a short-circuited Pt(001)/PbTiO₃(001)/Pt(001) capacitor with a tetragonal P4mm film (17 cation planes thick, ending in PbO, at -1% biaxial strain, fcc Pt strained to fit the film, abrupt single-domain model, planes counted from the interface that the polarization points away from) was studied in r2SCAN+rVV10 (remark: not checked against measurements), where its local density of states at the Fermi energy in cation plane 7 equals 6e-06 per eV per cation, its local density of states at the Fermi energy in cation plane 8 equals 1.3e-06 per eV per cation, its local density of states at the Fermi energy in cation plane 9 equals 6.2e-07 per eV per cation, its local density of states at the Fermi energy in cation plane 10 equals 7.1e-07 per eV per cation, its local density of states at the Fermi energy in cation plane 11 equals 3.1e-06 per eV per cation and its local density of states at the Fermi energy in cation plane 12 equals 1.5e-05 per eV per cation.
Within r2SCAN+rVV10, a shorted capacitor of polar (Pca21) HfO2 (001) between RhAl(110) electrodes (8 cation planes thick, CsCl-type RhAl strained to fit the film, abrupt single-domain model, polarization counted from cubic fluorite, planes counted from the interface that the polarization points away from) (remark: not checked against measurements) is found to have a local density of states at the Fermi energy in cation plane 7 of 0.0040 per eV per cation and a local density of states at the Fermi energy in cation plane 8 of 0.074 per eV per cation.
Within r2SCAN+rVV10, a shorted capacitor of wurtzite Al0.67Sc0.33N (0001) between C-ended TaC(111) electrodes (8 cation planes thick, ordered alloy with zigzag chains of the rarer cation, rock-salt TaC strained to fit the film, abrupt single-domain model, planes counted from the interface that the polarization points away from) (remark: not checked against measurements) is found to have a local density of states at the Fermi energy in cation plane 7 of 0.00074 per eV per cation and a local density of states at the Fermi energy in cation plane 8 of 0.0057 per eV per cation.
the W/o-Hf₀.₅Zr₀.₅O₂/W stack in short circuit ((001)-oriented Pca2_1 film, (110)-oriented metal) (8 cation planes thick, ordered alloy, bcc W strained to fit the film, abrupt single-domain model, polarization counted from cubic fluorite, with Ta in place of all the outermost cations and 1/2 O added for each outermost cation at its top interface, polarized toward the top interface, planes counted from the interface that the polarization points away from) was studied in r2SCAN+rVV10 (remark: not checked against measurements), where its local density of states at the Fermi energy in cation plane 7 equals 0.015 per eV per cation and its local density of states at the Fermi energy in cation plane 8 equals 0.25 per eV per cation.
a P4mm PbZr₀.₅Ti₀.₅O₃(001) slab between two SrO-terminated SrRuO₃(001) electrodes held at the same potential (17 cation planes thick, ending in (Zr,Ti)O2, ordered alloy, cubic perovskite SrRuO3 strained to fit the film, abrupt single-domain model, planes counted from the interface that the polarization points away from) was studied in r2SCAN+rVV10 (remark: not checked against measurements), where its local density of states at the Fermi energy in cation plane 7 equals 2.6e-07 per eV per cation, its local density of states at the Fermi energy in cation plane 8 equals 1.7e-07 per eV per cation, its local density of states at the Fermi energy in cation plane 9 equals 1.6e-07 per eV per cation, its local density of states at the Fermi energy in cation plane 10 equals 5.7e-08 per eV per cation, its local density of states at the Fermi energy in cation plane 11 equals 1.8e-06 per eV per cation and its local density of states at the Fermi energy in cation plane 12 equals 1.5e-06 per eV per cation.
a wurtzite-phase GaN (0001) layer between two grounded N-terminated HfN (111) contacts (8 cation monolayers, rocksalt HfN epitaxially strained to the film, atomically sharp interfaces, monodomain, layers counted along P) was studied in r2SCAN+rVV10 (remark: not checked against measurements; an electrode reconstructed), where its local density of states at the Fermi energy in cation plane 7 equals 0.0023 per eV per cation and its local density of states at the Fermi energy in cation plane 8 equals 0.019 per eV per cation.
Within r2SCAN+rVV10, a shorted capacitor of wurtzite AlN (0001) between Mo(110) electrodes (8 cation planes thick, bcc Mo strained to fit the film, abrupt single-domain model, polarized from bottom to top, with one N moved from the film's outermost layer into the electrode at the bottom interface, one per 42 Å², neutral cell, planes counted from the interface that the polarization points away from) (remark: not checked against measurements) is found to have a local density of states at the Fermi energy in cation plane 7 of 0.0048 per eV per cation and a local density of states at the Fermi energy in cation plane 8 of 0.027 per eV per cation.
a short-circuited RuAl(110)/wurtzite GaN(0001)/RuAl(110) capacitor (t = 8 cation planes, RuAl (CsCl type) strained to film, abrupt, single-domain, planes numbered along +P) was studied in r2SCAN+rVV10 (remark: not checked against measurements; the electrode is strained by up to 7.6%), where its local density of states at the Fermi energy in cation plane 7 equals 0.016 per eV per cation and its local density of states at the Fermi energy in cation plane 8 equals 0.040 per eV per cation.
a wurtzite Al₀.₆₇Sc₀.₃₃N(0001) film sandwiched between two Al(111) electrodes under short-circuit boundary conditions (8 cation planes thick, ordered alloy with zigzag chains of the rarer cation, fcc Al strained to fit the film, abrupt single-domain model, with 2/3 N added for each outermost cation at its top interface, polarized toward the top interface, planes counted from the interface that the polarization points away from) was studied in r2SCAN+rVV10 (remark: not checked against measurements; an electrode reconstructed), where its local density of states at the Fermi energy in cation plane 7 equals 0.00081 per eV per cation and its local density of states at the Fermi energy in cation plane 8 equals 0.025 per eV per cation.
a shorted capacitor of wurtzite Al0.67Sc0.33N (0001) between N-ended ZrN(111) electrodes (8 cation planes thick, ordered alloy with zigzag chains of the rarer cation, rock-salt ZrN strained to fit the film, abrupt single-domain model, planes counted from the interface that the polarization points away from) was studied in r2SCAN+rVV10 (remark: not checked against measurements; an electrode reconstructed), where its local density of states at the Fermi energy in cation plane 7 equals 0.00027 per eV per cation and its local density of states at the Fermi energy in cation plane 8 equals 0.00095 per eV per cation.
a short-circuited Ir(001)/BaTiO₃(001)/Ir(001) capacitor with a tetragonal P4mm film (17 cation planes thick, ending in BaO, fcc Ir strained to fit the film, abrupt single-domain model, planes counted from the interface that the polarization points away from) was studied in r2SCAN+rVV10 (remark: not checked against measurements), where its local density of states at the Fermi energy in cation plane 7 equals 1.4e-05 per eV per cation, its local density of states at the Fermi energy in cation plane 8 equals 6.2e-05 per eV per cation, its local density of states at the Fermi energy in cation plane 9 equals 4.4e-07 per eV per cation, its local density of states at the Fermi energy in cation plane 10 equals 3.2e-06 per eV per cation, its local density of states at the Fermi energy in cation plane 11 equals 6.1e-08 per eV per cation and its local density of states at the Fermi energy in cation plane 12 equals 2.3e-05 per eV per cation.
Within r2SCAN+rVV10, a short-circuited Pt(001)/BaTiO₃(001)/Pt(001) capacitor with a tetragonal P4mm film (16 cation planes thick, ending in TiO2 below and BaO above, fcc Pt strained to fit the film, abrupt single-domain model, polarized toward the top interface, reached by spontaneous reversal from the opposite polarity, planes counted from the interface that the polarization points away from) (remark: not checked against measurements) is found to have a local density of states at the Fermi energy in cation plane 7 of 7.8e-06 per eV per cation, a local density of states at the Fermi energy in cation plane 8 of 9.7e-08 per eV per cation, a local density of states at the Fermi energy in cation plane 9 of 3.5e-06 per eV per cation, a local density of states at the Fermi energy in cation plane 10 of 4.8e-08 per eV per cation, a local density of states at the Fermi energy in cation plane 11 of 3.9e-05 per eV per cation and a local density of states at the Fermi energy in cation plane 12 of 1.1e-06 per eV per cation.
Within r2SCAN+rVV10, a shorted capacitor of wurtzite Al0.75Sc0.25N (0001) between Ta-ended TaN(111) electrodes (8 cation planes thick, ordered alloy with zigzag chains of the rarer cation, rock-salt TaN strained to fit the film, abrupt single-domain model, planes counted from the interface that the polarization points away from) (remark: not checked against measurements; an electrode reconstructed) is found to have a local density of states at the Fermi energy in cation plane 7 of 0.0024 per eV per cation and a local density of states at the Fermi energy in cation plane 8 of 0.019 per eV per cation.
Within r2SCAN+rVV10, a wurtzite-phase AlN (0001) layer between two grounded Al-terminated NiAl (001) contacts (t = 8 cation planes, NiAl (CsCl type) strained to film, abrupt, single-domain, planes numbered along +P) (remark: not checked against measurements; the electrode is strained by up to 6.0%) is found to have a local density of states at the Fermi energy in cation plane 7 of 0.0054 per eV per cation and a local density of states at the Fermi energy in cation plane 8 of 0.033 per eV per cation.
Within r2SCAN+rVV10, a short-circuited Re(0001)/wurtzite Al₀.₆₇Sc₀.₃₃N(0001)/Re(0001) capacitor (8 cation planes thick, ordered alloy with zigzag chains of the rarer cation, hcp Re strained to fit the film, abrupt single-domain model, planes counted from the interface that the polarization points away from) (remark: not checked against measurements) is found to have a local density of states at the Fermi energy in cation plane 7 of 0.0098 per eV per cation and a local density of states at the Fermi energy in cation plane 8 of 0.040 per eV per cation.
an MFM capacitor at V = 0 (film: Pca21 Hf₀.₅Zr₀.₅O₂ (001), both electrodes: TiN (111) with Ti termination) (8 cation planes thick, ordered alloy, rock-salt TiN strained to fit the film, abrupt single-domain model, polarization counted from cubic fluorite, with 1 O removed for each outermost cation at its top interface, polarized away from the top interface, planes counted from the interface that the polarization points away from) was studied in r2SCAN+rVV10 (remark: not checked against measurements; the film became distorted at an interface), where its local density of states at the Fermi energy in cation plane 7 equals 0.057 per eV per cation and its local density of states at the Fermi energy in cation plane 8 equals 0.33 per eV per cation.
a shorted capacitor of polar (Pca21) Hf0.5Zr0.5O2 (001) between RuAl(110) electrodes (8 cation planes thick, ordered alloy, CsCl-type RuAl strained to fit the film, abrupt single-domain model, polarization counted from cubic fluorite, polarized from bottom to top, with one O moved from the film's outermost layer into the electrode at the bottom interface, one per 79 Å², neutral cell, planes counted from the interface that the polarization points away from) was studied in r2SCAN+rVV10 (remark: not checked against measurements), where its local density of states at the Fermi energy in cation plane 7 equals 0.0050 per eV per cation and its local density of states at the Fermi energy in cation plane 8 equals 0.092 per eV per cation.
Within r2SCAN+rVV10, a shorted capacitor of tetragonal (P4mm) BaTiO3 (001) between SrO-ended SrRuO3(001) electrodes (9 cation planes thick, ending in TiO2, cubic perovskite SrRuO3 strained to fit the film, abrupt single-domain model, polarity named as it started, planes counted from the interface that the polarization points away from) (remark: not checked against measurements; the film lost most of its polarization as it relaxed) is found to have a local density of states at the Fermi energy in cation plane 7 of 0.0035 per eV per cation, a local density of states at the Fermi energy in cation plane 8 of 0.0014 per eV per cation and a local density of states at the Fermi energy in cation plane 9 of 0.054 per eV per cation.
Within r2SCAN+rVV10, a wurtzite-phase Ga₀.₆₇Sc₀.₃₃N (0001) layer between two grounded Ti-terminated TiN (111) contacts (8 cation planes thick, ordered alloy with zigzag chains of the rarer cation, rock-salt TiN strained to fit the film, single domain, planes counted from the interface that the polarization points away from) (remark: not checked against measurements; an interface reacted) is found to have a local density of states at the Fermi energy in cation plane 7 of 0.073 per eV per cation and a local density of states at the Fermi energy in cation plane 8 of 0.21 per eV per cation.
a short-circuited Pd(001)/KNbO₃(001)/Pd(001) capacitor with a tetragonal P4mm film (17 cation planes thick, ending in KO, fcc Pd strained to fit the film, abrupt single-domain model, planes counted from the interface that the polarization points away from) was studied in r2SCAN+rVV10 (remark: not checked against measurements), where its local density of states at the Fermi energy in cation plane 7 equals 3.3e-06 per eV per cation, its local density of states at the Fermi energy in cation plane 8 equals 4.7e-05 per eV per cation, its local density of states at the Fermi energy in cation plane 9 equals 3.3e-07 per eV per cation, its local density of states at the Fermi energy in cation plane 10 equals 4.6e-05 per eV per cation, its local density of states at the Fermi energy in cation plane 11 equals 6.1e-07 per eV per cation and its local density of states at the Fermi energy in cation plane 12 equals 0.00040 per eV per cation.
Within r2SCAN+rVV10, a short-circuited TiN(001)/wurtzite Al₀.₆₇Sc₀.₃₃N(0001)/TiN(001) capacitor (film thickness: 8 cation planes, alloy order: zigzag minority-cation chains, electrodes: rock-salt TiN strained to the film, interfaces: abrupt, single domain, plane order: tail to head of P) (remark: not checked against measurements; the electrode is strained by up to 5.6%) is found to have a local density of states at the Fermi energy in cation plane 7 of 0.0097 per eV per cation and a local density of states at the Fermi energy in cation plane 8 of 0.066 per eV per cation.
Within r2SCAN+rVV10, an MFM capacitor at V = 0 (film: Pca21 HfO₂ (001), both electrodes: ZrN (111) with Zr termination) (film of 8 cation layers, rocksalt ZrN strained to the film lattice, monodomain with sharp interfaces, P relative to cubic fluorite, layers numbered from one interface to the other in the direction of P) (remark: not checked against measurements; the electrode is strained by up to 6.9%) is found to have a local density of states at the Fermi energy in cation plane 7 of 0.041 per eV per cation and a local density of states at the Fermi energy in cation plane 8 of 0.23 per eV per cation.
Within r2SCAN+rVV10, a shorted capacitor of polar (Pca21) Hf0.5Zr0.5O2 (001) between Mo(110) electrodes (8 cation planes thick, ordered alloy, bcc Mo strained to fit the film, abrupt single-domain model, polarization counted from cubic fluorite, with La in place of all the outermost cations and 1/2 O removed for each outermost cation at its top interface, polarized away from the top interface, planes counted from the interface that the polarization points away from) (remark: not checked against measurements) is found to have a local density of states at the Fermi energy in cation plane 7 of 0.0072 per eV per cation and a local density of states at the Fermi energy in cation plane 8 of 0.16 per eV per cation.
an MFM capacitor at V = 0 (film: Pca21 Hf₀.₅Zr₀.₅O₂ (001), both electrodes: TaN (111) with Ta termination) (8 cation planes thick, ordered alloy, rock-salt TaN strained to fit the film, abrupt single-domain model, polarization counted from cubic fluorite, planes counted from the interface that the polarization points away from) was studied in r2SCAN+rVV10 (remark: not checked against measurements; an electrode reconstructed), where its local density of states at the Fermi energy in cation plane 7 equals 0.0080 per eV per cation and its local density of states at the Fermi energy in cation plane 8 equals 0.19 per eV per cation.